{"formula": "amorphous SiO2 with a surface OH density of 4.1 nm⁻²", "case": "N atom (in C4H12N, which has no bond to the surface; bonded to 3 H and C; donating 2 H bonds to O) of reacted tBuNH2 (turned into C4H12N (with H from the slab, with no bond to the surface)), coverage = 0.69/nm2", "xc": "PBEsol ΔSCF on r²SCAN+rVV10 geometries", "remark": "not checked against measurements; one small patch, and a learned potential made the glass; the surface is metastable, as it has a lower form; other products may be lower", "core-level N 1s binding-energy shift (relative to N bonded to 2 H and C in gaseous tBuNH2) [eV]": 2.60}